First-principles data

Compound  Functional  Remark  Result
P6/mmm NbB2(0001) on Fdd2 Sr3P4(100)  r²SCAN+rVV10  -  minimum atom–atom distance between film and substrate 2.40 Å; interface dipole potential step ΔV 0.68 eV
BN(0001) (P6_3/mmc) grown on WSe2(0001) (P6_3/mmc)  r²SCAN+rVV10  -  W_sep 0.35 J/m²; minimum atom–atom distance between film and substrate 3.47 Å; interface dipole potential step ΔV -0.21 eV
NbIr(100) (P4/mmm) grown on ZnSiAs2(110) (I-42d)  r²SCAN+rVV10  this method failed a lab check: work of separation  W_sep 3.17 J/m²
TaAl3 on 4H-SiC(0001)  r²SCAN with HSE06 band edges  this method failed its lab check  Schottky barrier to the conduction band 1.40 eV; Schottky barrier to the valence band 1.74 eV